Simulation summary

Compound  System  Functional  Remark  Cell length a [Å]
cubic zinc-blende GaN with 16.7% of the cations substituted by Mg and 8.33% by Nb  stress-free, Ga₃₆Mg₈Nb₄N₄₈ SQS supercell, one configuration  DFT-LDA  not checked against measurements  4.521